Simulation summary

crystal & case & method & remark & change in adsorption energy from the clean surface (positive if weaker) [eV] \\
\hline
RuCp2 adsorbed on Ru(10-15) precovered with 8.9 NH per nm² & 1.69 nm² of surface per periodic cell & rev-vdW-DF2 & this method missed its lab check on clean surfaces; an adsorbed state may be short-lived; it binds differently on the clean surface & 2.57 \\
Ru(chd)(CO)3 adsorbed on Ru/Si-terminated CsCl-type RuSi(110) precovered with 12.9 Si per nm² & 1.7 nm² cell, chd: 1,3-cyclohexadiene & RPBE//rev-vdW-DF2 & the same calculation in rev-vdW-DF2 missed its lab check on clean surfaces; the clean surface was searched harder than the layer; it binds differently on the clean surface & 0.39 \\